Calculated properties

According to DFT (r2SCAN), Li2Bi2SeS [Pm] has an energy relative to the composition-weighted average of LiBiS and LiBiSe in their P21/m forms of 1.909 meV atom⁻¹.